Computed values

* t-ZrO2 (space group P42/nmc) with 3.12% Ca on cation sites, 1.56% compensating V_O and 1.56% uncompensated V_O, each per O site, zero pressure, one Zr31CaO62 SQS: r²SCAN+rVV10 (remark: not checked against measurements) K_VRH 188 GPa, Hill-averaged shear modulus 72 GPa
* polar orthorhombic Hf0.5Zr0.5O2 (space group 29) with cation-site Eu at 18.8% and compensating O vacancies on 4.69% of the O sublattice, zero pressure, one Hf13Zr13Eu6O61 SQS: PBEsol (remark: not checked against measurements; the polar phase is strongly distorted; a more distorted form of the stress-free polar phase is lower) K_VRH 192 GPa, Hill-averaged shear modulus 78 GPa
* polar orthorhombic (Pca21) Hf0.5Zr0.5O2 with Gd on 12.5% of the cation sites and Nb on 12.5% of the cation sites, stress-free, one quasi-random Hf12Zr12Gd4Nb4O64 cell: LDA (remark: not checked against measurements; uncertain, as one strain is very soft) K_VRH 211 GPa, Hill-averaged shear modulus 104 GPa
* Sc-doped polar orthorhombic (Pca2_1) ZrO2 with Sc on 6.25% of cation sites, compensating vacancies on 1.56% and uncompensated vacancies on 1.56% of the O sites, zero pressure, one Zr30Sc2O62 SQS: r²SCAN+rVV10 (remark: not checked against measurements) K_VRH 207 GPa, Hill-averaged shear modulus 100 GPa
* polar Pca2₁ phase of HfO2 with 3.12 cat.% Gd and 3.12 cat.% Ta, zero pressure, one Hf30GdTaO64 SQS: LDA (remark: not checked against measurements) K_VRH 235 GPa, Hill-averaged shear modulus 118 GPa
* polar orthorhombic HfO2 (space group 29) with cation-site Bi at 6.25% and compensating O vacancies on 1.56% of the O sublattice, zero pressure, one Hf30Bi2O63 SQS: LDA (remark: not checked against measurements) K_VRH 220 GPa, Hill-averaged shear modulus 109 GPa
* Ce-substituted Pca2₁ HfO2, 18.8% of cation sites, zero pressure, one Hf26Ce6O64 SQS: PBEsol (remark: not checked against measurements) K_VRH 214 GPa, Hill-averaged shear modulus 96 GPa
* monoclinic (P21/c) ZrO2 with La on 6.25% of the cation sites and Nb on 6.25% of the cation sites, stress-free, one quasi-random Zr28La2Nb2O64 cell: r²SCAN+rVV10 (remark: not checked against measurements) K_VRH 142 GPa, Hill-averaged shear modulus 84 GPa
* boron-doped tetragonal Hf0.5Zr0.5O2 (space group P42/nmc) with B on 6.25% of its cation sites and compensating vacancies on 1.56% of its O sites, zero pressure, one Hf15Zr15B2O63 SQS: r²SCAN+rVV10 (remark: not checked against measurements; the tetragonal cell is distorted, and is tetragonal only on average) K_VRH 213 GPa, Hill-averaged shear modulus 78 GPa
* Al–Y co-doped polar o-phase HfO2 (Pca2_1) with Al on 6.25% and Y on 6.25% of cation sites, compensated by vacancies on 3.12% of O sites, zero pressure, one Hf28Al2Y2O62 SQS: r²SCAN+rVV10 (remark: not checked against measurements; the polar phase is strongly distorted; uncertain, as one strain is very soft) K_VRH 188 GPa, Hill-averaged shear modulus 60 GPa
* polar orthorhombic (Pca21) ZrO2 with Sn on 25% of the cation sites, stress-free, one quasi-random Zr24Sn8O64 cell: PBEsol (remark: not checked against measurements; uncertain, as one strain is very soft) K_VRH 116 GPa, Hill-averaged shear modulus 82 GPa
* polar orthorhombic (Pca21) HfO2 with Zr on 25% of the cation sites, with the dopants filling adjacent cation planes in turn, normal to the polar phase's b axis, stress-free, Hf24Zr8O64 cell: HSE06 (remark: not checked against measurements) K_VRH 219 GPa, Hill-averaged shear modulus 117 GPa
* tetragonal P42/nmc HfO2 with Sc substituting 12.5% of the cation sites and F substituting 6.25% of the anion sites, zero pressure, one Hf28Sc4O60F4 SQS: r²SCAN+rVV10 (remark: not checked against measurements; the tetragonal cell is distorted, and is tetragonal only on average) K_VRH 192 GPa, Hill-averaged shear modulus 79 GPa